Computed values

At the BEEF-vdW level, AsF₃ (Ama2) shows a lowest optical phonon at the zone centre (negative if imaginary) of 35.87 cm⁻¹.

According to r2SCAN meta-GGA, ordered Ga₀.₄Al₀.₆As (Cm) (at 1 GPa) has a lowest optical phonon at the zone centre (negative if imaginary) of 75.62 cm⁻¹.

According to DFT (PBEsol), Ba2Al3Sn (Pmm2) has a lowest optical phonon at the zone centre (negative if imaginary) of 67.72 cm⁻¹, an electron-phonon coupling constant λ of 0.554 and an electrons' mean free path at 300 K of 2.679 nm.

At the DFT (PBEsol) level, RhAg4 (I4/m) (-1.2% uniaxial strain along [001]) shows a lowest optical phonon at the zone centre (negative if imaginary) of 115.0 cm⁻¹.

According to DFT (PBEsol), Cs2NaAlH6 (Fm-3m) has a lowest optical phonon at the zone centre (negative if imaginary) of 80.97 cm⁻¹, a mean electronic relative permittivity of 3.895, a long-wavelength refractive index (mean over directions) of 1.974 and a birefringence (extraordinary less ordinary index) of 0.000.

According to r2SCAN+D4, the lithium strontium copper oxide LiSr₂CuO₄ (P4/mmm) (same cell size and shape as LiSr₂AgO₄) has a lowest optical phonon at the zone centre (negative if imaginary) of 52.60 cm⁻¹.

At the DFT (PBEsol) level, Cd2Sn2P3Sb (C2) (+1.5% biaxial strain in the (010) plane) shows a lowest optical phonon at the zone centre (negative if imaginary) of 48.71 cm⁻¹.

At the r2SCAN meta-GGA level, the lead telluride PbTe (P6₃/mmc) (+2.4% biaxial strain in (112̄0), no Poisson relaxation) shows a lowest optical phonon at the zone centre (negative if imaginary) of -53.98 cm⁻¹.

According to PET-OMat-S (machine-learned potential), intermetallic NbPdZn₂ (P4/mmm) has a lowest optical phonon at the zone centre (negative if imaginary) of 119.5 cm⁻¹.

According to PET-OMat-S+D3(BJ) (machine-learned potential), AsSeBr (P3m1) has a lowest optical phonon at the zone centre (negative if imaginary) of 85.37 cm⁻¹, a mean lattice thermal conductivity at 300 K of 3.208 W/(m K), a lattice thermal conductivity across the c axis at 300 K of 4.541 W/(m K), a lattice thermal conductivity along the c axis at 300 K of 0.542 W/(m K) and a mean lattice thermal conductivity at 300 K with a single isotope of each element of 3.224 W/(m K).

According to HSE06 hybrid DFT, the magnesium gallium telluride MgGa₂Te₄ (P4̄2m) has a lowest optical phonon at the zone centre (negative if imaginary) of 58.02 cm⁻¹.

At the DFT (PBEsol) level, La3In2 (Immm) (-2.4% biaxial strain in the (010) plane) shows a lowest optical phonon at the zone centre (negative if imaginary) of -34.26 cm⁻¹.